At the r²SCAN level, LaThZn (Ima2, orthorhombic) shows an average distance between La and its 15 nearest neighbours of 3.647 Å.